GaZnCuAgSe$_{4}$ [I$\bar{4}$]; r²SCAN+rVV10; formation energy: -0.47 eV/atom
tin tungsten oxide Sn$_{3}$WO$_{6}$ [P$\bar{1}$]; DFT-HSE06; formation energy: -1.59 eV/atom
OsSiS [Pmn2$_{1}$]; DFT-HSE06; theoretical band gap: 1.43 eV
lanthanum zinc germanide La$_{2}$Zn$_{6}$Ge$_{3}$ [P$\bar{6}$2m]; DFT-r2SCAN; shear modulus: 57 GPa; Young's modulus: 139 GPa